At the r2SCAN+rVV10 level, tetragonal Sr-Pt-Bi compound Sr₄Pt₃Bi₈ (space group P4̄m2) shows an interband ε2 at 3 eV of 6.2 and an interband ε2 at 5 eV of 7.1.

According to r2SCAN+rVV10, tetragonal Cs₂KAg₂Br₇ (cesium potassium silver bromide) (space group I4/mmm) has an interband ε2 at 3 eV of 0.11 and an interband ε2 at 5 eV of 0.69.

At the r²SCAN level, hexagonal ErAgSi (erbium silver silicide) (space group P6̄2m) shows an interband ε2 at 0.5 eV of 23, an interband ε2 at 0.75 eV of 15, an interband ε2 at 1 eV of 18, an interband ε2 at 1.25 eV of 25, an interband ε2 at 1.5 eV of 22 and an interband ε2 at 2 eV of 17.

According to r²SCAN, Ba3Pd4P4 (space group Pmmm) has an interband ε2 at 3 eV of 7.9 and an interband ε2 at 5 eV of 6.2.

At the r²SCAN level, orthorhombic Sr-In-Ga compound SrIn₅Ga₂ (space group Immm) shows an interband ε2 at 0.5 eV of 85, an interband ε2 at 0.75 eV of 65, an interband ε2 at 1 eV of 58, an interband ε2 at 1.25 eV of 46, an interband ε2 at 1.5 eV of 46 and an interband ε2 at 2 eV of 34.

According to r²SCAN, La2Cu5Zn12 (space group R-3m) has an interband ε2 at 3 eV of 8.5 and an interband ε2 at 5 eV of 6.7.

According to r²SCAN, Y2Pd3 (space group Cmce) has an interband ε2 at 0.5 eV of 61, an interband ε2 at 0.75 eV of 45, an interband ε2 at 1 eV of 34, an interband ε2 at 1.25 eV of 22, an interband ε2 at 1.5 eV of 18 and an interband ε2 at 2 eV of 15.

According to r²SCAN, cubic Ir-In compound Ir₃In₇ (space group Im3̄m) has an interband ε2 at 3 eV of 16 and an interband ε2 at 5 eV of 9.0.